Simulation summary

Ag2SiS3 [P21/c] was studied in r2SCAN+rVV10, where its net magnetization equals 0.00 Bohr magnetons per atom.

HfNb3C4 [Pm-3m] was studied in r²SCAN, where its a* − b* equals 3.6.

Nb₄MoMn [P4/mmm] (double counting: fixed, bands: r2scan, kelvin: 600) was studied in r2SCAN+DMFT at 600 K with a fixed double counting, paramagnetic, with an assumed rate for phonons (remark: with mostly assumed scattering), where its DMFT resistivity at 600 K equals 17.5 μΩ cm and its paramagnetic-state thermoelectric power at 600 K from dynamical mean-field theory equals -5 uV/K.

Within r²SCAN, inverse perovskite La₃InO is found to have an average volume per atom of 26.3 Å³/atom.

The (211) face of Ba₂Cu₃Sn₅ [Ibam] was studied in r²SCAN, where its surface energy σ equals 0.65 J/m².

defect chalcopyrite zinc indium selenide was studied in phonons at Γ and the response to a field (r2SCAN), where its static relative permittivity supplied to AMSET equals 10.1 and its effective polar phonon energy equals 25 meV.

The (001) face of SrMg₄Ni [Pmma] (spin-paired calculation) was studied in r²SCAN, where its surface energy σ equals 0.68 J/m².

Mg₂VO₃ [C2/m] was studied in r2SCAN+U with the gap of HSE06, with independent particles, where its extinction coefficient k of the film at 193 nm equals 0.04 and its 193 nm refractive index (RI) of the film equals 2.04.

Sr₃Hf₂O₇ [Ccce] was studied in DD-r2SCANH with spin-orbit coupling, where its calculated band gap equals 6.88 eV.

Within r2SCAN+rVV10, Mg₃Bi₂Te [C2/m] is found to have a net magnetization of 0.00 Bohr magnetons per atom.

Within r²SCAN, Y₄CN [C2/m] is found to have an average volume per atom of 21.9 Å³/atom.

Within Meep, on r2SCAN, SrIn2 [P63/mmc] is found to have a wire-grid polarisation extinction ratio for 365 nm light of 25.9 dB and a WGP transmission T (λ = 365 nm) of 69 %.

Ti3Al [P63/mmc] (start: r²SCAN) was studied in G0W0@r2SCAN, where its hot-electron lifetime at 2 eV (G0W0) equals 3.8 fs, its single-shot GW inelastic MFP of excited electrons at 2 eV equals 0.9 nm, its inelastic lifetime τ of 2 eV holes in the G0W0 approximation equals 2.6 fs, its hole IMFP at 2 eV (G0W0) equals 0.6 nm and its single-shot GW inelastic MFP of excited electrons at 5 eV equals 0.3 nm.

orthorhombic magnesium germanium nitride [Pna2₁] was studied in r²SCAN, where its mass density equals 4.41 g/cm³, its energy above the convex hull of competing phases equals -257 meV per atom and its cohesive energy equals 4.51 eV/atom. In the lab, it shows a density of 4.41 g/cm³ (X-ray density, X-ray powder diffraction).

PdAs₃ [Im3̄] was studied in r²SCAN, where its mass density equals 6.69 g/cm³, its energy above the convex hull of competing phases equals 49 meV per atom, its cohesive energy equals 3.39 eV/atom and its density of states at the Fermi level equals 0.55 per eV per atom.

Within r2SCAN+rVV10, aluminum phosphate [I4̄] is found to have a shear modulus of 23 GPa and a tensile modulus of 51 GPa. In the lab, AlPO4 (berlinite, P3121) shows a shear modulus of 33 GPa (298 K, isotropic average, constant electric field).